Computed values

marcasite iron ditelluride
functional: r²SCAN
D(E) averaged from about 0.4 eV below to about 0.4 eV above EF: 0.115 states/eV per atom

ordered Ta0.75Nb0.25 (space group No. 225), Ti_{Ta} defect (next to 4 Nb and 4 Ta), 1 out of 24
functional: optB88-vdW
D(E) averaged from about 0.4 eV below to about 0.4 eV above EF: 1.372 states/eV per atom